DFT results

scalar-relativistic Hartree-Fock predicts that a pair of neutral Ti and Ag atoms in vacuum (lowest state found, referenced to the free atoms) (remark: not checked against measurements) has an energy relative to the separated atoms at R = 1.2 Å of 56.25 eV, an energy relative to the separated atoms at R = 1.3 Å of 37.93 eV, an energy relative to the separated atoms at R = 1.4 Å of 25.77 eV, an energy relative to the separated atoms at R = 1.5 Å of 17.82 eV, an energy relative to the separated atoms at R = 1.6 Å of 12.58 eV and an energy relative to the separated atoms at R = 1.8 Å of 6.093 eV.
CCSD(T)//ωB97X-D3(BJ) predicts that the gas-phase bond fission of Al(SiCl<sub>3</sub>)Cl<sub>2</sub> yielding Al(SiCl<sub>3</sub>)Cl + Cl (remark: not checked against measurements) has a bond cleavage energy at 0 K of 4.96 eV.
r2SCAN predicts that interstitial Cl diffusion in cubic Cu (space group Fm-3m, #225) (Cl in 4-fold Cu coordination at the rate-determining saddle point for three-dimensional diffusion) has a Cl Bader charge of -0.56 e and a V<sub>Bader</sub>(Cl) of 13.8 Å3.
binary-encounter-Bethe (BEB) theory on Hartree-Fock orbitals with an ωB97M-V threshold predicts that gaseous Si2 (name: disilicon) (remark: not checked against measurements) has an electron-impact total ionization cross section (TICS) at 8 eV of 0.0650 Å², an electron-impact total ionization cross section (TICS) at 10 eV of 1.30 Å², an electron-impact total ionization cross section (TICS) at 12 eV of 2.63 Å², an electron-impact total ionization cross section (TICS) at 15 eV of 4.43 Å², an electron-impact total ionization cross section (TICS) at 20 eV of 6.53 Å² and an electron-impact total ionization cross section (TICS) at 30 eV of 8.53 Å².